At the r²SCAN level, MgScLa₂O [No. 123] shows an interband imaginary permittivity ε″ at 0.5 eV of 40, an interband imaginary permittivity ε″ at 0.75 eV of 33, an interband imaginary permittivity ε″ at 1 eV of 35, an interband imaginary permittivity ε″ at 1.25 eV of 22, an interband imaginary permittivity ε″ at 1.5 eV of 16 and an interband imaginary permittivity ε″ at 2 eV of 22.